Calculated properties

CsSrF$_{3}$ [R3c, no. 161], constrained to the CsBaF$_{3}$ lattice
functional: HSE06
computed bandgap: 7.69 eV

BaSr$_{3}$Zn$_{2}$ [P4mm, no. 99], uniaxial [001] strain of -1%
functional: PBEsol
lowest zone-centre optic mode frequency (negative when imaginary): 33.67 cm^-1

LaPtCu$_{2}$ [R3m, no. 160], constrained to the LaNiCu$_{2}$ lattice
functional: r2SCAN
mean density of states in a window of roughly ±0.2 eV centred on E$_{F}$: 0.395 states/eV per atom
average electron speed at the Fermi level: 4.818 10⁵ m/s

Pd$_{2}$Tl$_{3}$ [P-3m1, no. 164]
functional: HSE03
mean density of states in a window of roughly ±0.2 eV centred on E$_{F}$: 0.257 states/eV per atom
VRH shear modulus G: 21.66 GPa
VRH-averaged elastic modulus E: 58.78 GPa
c$_{11}$: 89.69 GPa
c$_{12}$: 52.07 GPa
c$_{13}$: 52.27 GPa

Ti$_{2}$MoNi [P4/mmm, no. 123]
functional: PBEsol
bulk elastic modulus: 175 GPa

Li$_{2}$YO$_{6}$I [R-3, no. 148]
functional: r2SCAN
remark: doubtful
directionally averaged hole effective mass (harmonic mean): 2.788 m₀

Fe$_{5}$Ni [P4/mmm, no. 123], under uniaxial strain of +3% in the [001] direction, other dimensions fixed
functional: SCAN+rVV10
remark: not the ground state
mean density of states in a window of roughly ±0.2 eV centred on E$_{F}$: 0.678 states/eV per atom
electron spin polarization in an energy window around E$_{F}$: -59.27 %
highest spin magnetic moment among all atomic sites: 2.845 μ_B

SrBi2SnO6 [R3], at 4 GPa
functional: r2SCAN
unit-cell edge length a: 5.956 Å
cell length c: 14.56 Å
theoretical density: 8.024 g/cm^3
avg. NN distance r$_{NN}$: 2.156 Å
mean distance between the tin site and the 6 closest atoms: 2.085 Å

Ag$_{2}$Ga$_{2}$STe$_{3}$ [P3m1, no. 156]
functional: r²SCAN+D3(BJ)
remark: without LO-TO splitting
highest phonon wavenumber at q = 0 (without LO–TO splitting): 287 cm^-1

PbTe [P6$_{3}$/mmc, no. 194], (11-20) biaxial strain, ε = -1.2%
functional: r2SCAN
unit-cell edge length a: 4.518 Å
cell length c: 7.834 Å
theoretical density: 7.931 g/cm^3
avg. NN distance r$_{NN}$: 3.270 Å
minimum first-shell distance around Pb: 3.270 Å
longest Pb bond length in the first coordination shell: 3.278 Å
observed: unstrained PbTe (Fm-3m): density = 8.16 g/cm³ (300 K)

CaPN [P2$_{1}$/m, no. 11]
functional: r2SCAN
lowest zone-centre optic mode frequency (negative when imaginary): 118.4 cm^-1

BaSrZnSi [R3m, no. 160]
functional: HSE06
computed bandgap: 0.00 eV

In3Al2P3As2 [Imm2]
functional: r2SCAN
computed E$_{g}$^dir: 1.265 eV

Mg$_{2}$CdZnTe$_{4}$ [Amm2, no. 38]
functional: HSE06
computed bandgap: 2.27 eV

Fe$_{4}$Al$_{3}$Ge [P4/mmm, no. 123]
functional: HSE06
remark: doubtful: it relaxed to a cell whose proportions differ from the given one's by over 8%; without LO-TO splitting
highest phonon wavenumber at q = 0 (without LO–TO splitting): 381 cm^-1

ScGaAl$_{2}$N$_{4}$ [P3m1, no. 156], uniaxial [0001] strain of +1%
functional: r2SCAN
unit-cell edge length a: 3.207 Å
cell length c: 10.49 Å
theoretical density: 3.993 g/cm^3
avg. NN distance r$_{NN}$: 1.937 Å
minimum first-shell distance around Al: 1.905 Å
longest Al bond length in the first coordination shell: 1.940 Å